Computed values

At the PBE level, the F–Si–O–Si(NH)–Cl surface dimer (strain ε = +2%) shows a sum of the strain and steric energies of 0.61 eV per dimer and an ionization potential of 5.59 eV.
According to PBEsol, HfO2: polar orthorhombic HfO2 with 1 Al and 3 H added, and 1 Hf removed, structure 0de406 has an E − E_initial of -0.30 eV.
According to r2SCAN+rVV10, L10 GaTi has a volume per atom of 15 Å^3/atom.
According to r²SCAN, Nb3GeN [Cmcm] has a volume per atom of 14 Å^3/atom.
At the LDA level, Ge-containing Si(001) at +1% strain in equilibrium with a reservoir of Br at Δμ = −0.3 eV shows a surface free energy of 0.527 J/m^2, a mean surface stress of 0.294 N/m, a margin to a phase boundary of 0.83 eV and a ΔE (segregation) of -0.0438 eV.
According to r²SCAN, hexagonal Pt₂RuSc₃Sn₃ [P6̄2m, No. 189] has a heat of formation of -1.0 eV atom⁻¹.
At the r²SCAN level, orthorhombic Ce₂CoGe [Amm2, No. 38] shows a volume per atom of 23 Å^3/atom.
At the a learned potential, on slabs that it relaxed and DFT didn't level, BaCdOSe [P63mc] (face: (1 1 6)) shows a weighted surface energy ⟨γ⟩ from the Wulff construction (slabs optimised with an ML potential, not with DFT) of 0.66 J/m^2, a fractional contribution of the dominant facet family to the Wulff surface area, using MLFF-relaxed rather than DFT-relaxed slabs of 66 %, a flatness of the Wulff polyhedron based on surface slabs relaxed only with a machine-learned force field of 1, an equilibrium crystal shape (ECS) elongation from MLFF-relaxed slabs without DFT relaxation of 1.97, a Wulff shape sphericity (MLIP-relaxed slabs, no DFT relaxation) of 0.88 and a Wulff area fraction of {116} from slabs relaxed with a machine-learned potential and not with DFT of 34 %.